Q: What does TPSS give for Bi$_{2}$O$_{8}$SbV (I$\bar{4}$) (remark: doubtful: it includes the strain energy of another functional's geometry)?
A: The mixing enthalpy with respect to I41/a BiVO$_{4}$ and I41/a BiSbO$_{4}$ is 13.97 meV/atom.